Computed values

Q: What does r2SCAN+U give for Sr2NiOsO6 (space group I4/m)?
A: The volume is 12.2 Å³/atom.

Task: estimate the r2SCAN result for mercury palladium fluoride (HgPdF4) (space group #140).
Answer: magnetic moment 0.00 μB/atom

Task: estimate the r2SCAN+rVV10 result for rubidium silver mercury telluride (RbAgHgTe2) (space group #119).
Answer: magnetic moment 0.00 μB/atom

Task: estimate the r2SCAN result for yttrium iron silicide (YFe3Si2) (space group #191).
Answer: density 6.03 g/cm³, cohesive energy 5.03 eV/atom and states at Fermi level 0.201 per eV per atom

Task: estimate the PBE result for copper magnesium telluride (CuMgTe2) (space group #122).
Answer: formation energy -0.37 eV/atom

Q: What does HSE06+D3 give for CaZn2BiSb (space group P3m1)?
A: The volume is 25.0 Å³/atom.

Task: estimate the r2SCAN result for GdCoO3 (space group Pnma).
Answer: magnetic moment 1.40 μB/atom

Task: estimate the r2SCAN result for intermetallic YMgRh4Bi2 (space group #123).
Answer: formation energy -0.42 eV/atom